Simulation summary

amorphous indium gallium oxide with an atomic In:Ga ratio of 1:5, O atom (bonded to 3 Ga; 3.05 Å from the defect) at an O vacancy holding one H (charge -1; as H on metal; the missing O was bonded to 3 Ga; nearest metals Ga at 1.7 Å, Ga at 1.8 Å, Ga at 2.2 Å, In at 3.2 Å and Ga at 3.4 Å)
functional: DFT-r2SCAN
remark: such values missed their lab check; a learned potential made the glass; metals trap two of the electrons, and in HSE06 such forms are almost never as stable as charge +1
¹⁷O NMR quadrupolar coupling parameter C_Q: 5.84 MHz
quadrupolar asymmetry parameter ηQ: 0.29

amorphous indium gallium oxide with an atomic In:Ga ratio of 1:2, O atom (bonded to 4 In; to 3 In without the defect; 3.57 Å from the defect) at interstitial H (charge -1; as a hydroxyl; nearest metals Ga at 2.3 Å, In at 2.5 Å, In at 2.5 Å, In at 2.8 Å and Ga at 3.1 Å)
functional: LAK on r²SCAN geometries
remark: such values missed their lab check; a learned potential made the glass; metals trap two of the electrons, and in HSE06 such forms are almost never as stable as charge +1; includes a lasting rearrangement of the glass
¹⁷O NMR quadrupolar coupling parameter C_Q: 1.84 MHz

amorphous InGaZnO4 quenched at 3 K/ps, O atom (bonded to 1 In, 1 Ga and 2 Zn; 2.93 Å from the defect) at an O vacancy (charge 0; the missing O was bonded to 1 In, 1 Ga and 1 Zn; nearest metals Ga at 1.6 Å, Zn at 1.6 Å, In at 1.9 Å, Ga at 3.5 Å and Ga at 3.6 Å)
functional: DFT-r2SCAN
remark: such values missed their lab check; a learned potential made the glass; the sign means little, as η is near 1
¹⁷O NMR quadrupolar coupling parameter C_Q: 0.76 MHz
quadrupolar asymmetry parameter ηQ: 0.92

amorphous InGaZnO_x (In/Ga/Zn molar ratio 4/1/1), O atom (bonded to 3 In and 1 Zn at 2.08 to 2.27 Å), quenched structure 5, no defects
functional: r²SCAN with semicore states
remark: such values missed their lab check; a learned potential made the glass
¹⁷O NMR quadrupolar coupling parameter C_Q: -2.17 MHz